formula; case; theory; remark; transition level above valence band of monoclinic HfO2 (-1/-2) [eV]
O vacancy with 2 Al substituting for 2 adjacent Hf near the monoclinic HfO₂(001)/amorphous SiO₂ interface; 0.2 Å from interface 1, on the monoclinic HfO₂ side; HSE06; "one site in one model; includes a wider rearrangement of the stack; this method missed its lab check"; 4.34